{"compound": "hexafluorobutadiene adsorbed on fluorinated anatase TiO2(101), with 5.2 terminal F and 5.2 bridging F per nm²", "system": "undissociated, 0.86 molecules/nm²", "method": "r2SCAN+rVV10", "remark": "the gap nearly closes, so it's sensitive to the cell and method", "closest nonbonded contact between adsorbate C and surface F [Å]": 2.79}